Simulation summary

monoclinic Zn3Ge5Re4O6N10 (space group Cm), (010) surface plane / DFT-r2SCAN / ionization potential: 5.36 eV
hexagonal Ac2SbP (space group P6_3/mmc), (10-10) surface plane / r²SCAN+rVV10 / ionization potential: 3.90 eV
monoclinic CdBe3S4 (space group P2_1), (40-3) surface plane / r²SCAN+rVV10 / ionization potential: 6.66 eV
monoclinic Cs2KB6O10Br (space group Cm), (010) surface plane / DFT-r2SCAN / ionization potential: 6.04 eV
monoclinic InAlS2 (space group C2/c), (001) surface plane / DFT-r2SCAN / ionization potential: 5.94 eV
orthorhombic HgBe4Te5 (space group C222), (051) surface plane / r²SCAN+rVV10 / ionization potential: 5.45 eV
ThTaN3 (space group Pmn21), (010) surface / DFT-PBEsol / ionization potential: 4.81 eV
cubic Ba2As7I (space group P2_13), (110) surface plane / DFT-r2SCAN / ionization potential: 4.36 eV